Computed values

At the DFT-PBEsol level, Cd$_{9}$Li [Pmmm] (remark: without LO-TO splitting) shows a highest phonon wavenumber at q = 0 (without LO–TO splitting) of 300 1/cm.

According to PBEsol+SOC, Fe$_{3}$AlGe$_{2}$ [P6/mmm] (AFM, alternating (0001) planes) has a magnetic moment per atom of 0.00 Bohr magnetons per atom.

At the LAK level, Pt2NiAl4 [R-3m] shows a density of states N(E) averaged over approximately E$_{F}$ ± 0.2 eV of 0.404 states/eV per atom.

According to DFT-PBEsol, CuMnO$_{2}$ [P$\bar{1}$] has a magnetic moment per atom of 0.00 Bohr magnetons per atom.